First-principles data

Pt$_4$Ag$_3$ (Cm); r²SCAN; resistivity × MFP, worst axis 18.4 ×10⁻¹⁶ Ω m²